[DFT (r2SCAN)] InGa2P3 (Cmc21), -2.4% (100) biaxial strain: maximum first-shell bond length around phosphorus = 2.519 Å, (100) out-of-plane strain = 1.627 %